First-principles data

Q: What does r2SCAN+rVV10 give for Mn₂AgGeTe₄ (I4̄2m) (at 300 K)?
A: The lattice thermal conductivity is 1.5 W/(m K), the isotopically pure lattice thermal conductivity is 1.5 W/(m K), the lattice thermal conductivity in 100 nm grains is 1.0 W/(m K), the lattice thermal diffusivity is 1.2 mm²/s, the isochoric heat capacity is 1.28 MJ/(m³ K) and the heat capacity weighted anharmonic linewidth percent of frequency is 2.4.

Task: estimate the r2SCAN result for ScCuSrS₃ (Cmcm).
Answer: electron Frohlich coupling 1.60, electron polaron binding 58 meV, electron polaron mass 1.1 m_e, hole Frohlich coupling 1.61, hole polaron binding 58 meV and hole polaron mass 0.99 m_e

Task: estimate the r2SCAN with spin–orbit coupling result for electrons in InSiSe3 (P-31m).
Answer: highest power factor over relaxation time (300 K) 6.7 ×10¹⁰ W/(m K² s), highest power factor over relaxation time (600 K) 22 ×10¹⁰ W/(m K² s) and highest power factor over relaxation time (900 K) 38 ×10¹⁰ W/(m K² s)

Task: estimate the r2SCAN result for Sb2O5 (C2/c) (at 300 K).
Answer: lattice thermal conductivity within one 100 nm grain (a) 7.4 W/(m K), lattice thermal conductivity within one 100 nm grain (b) 9.6 W/(m K) and lattice thermal conductivity within one 100 nm grain (c) 11 W/(m K)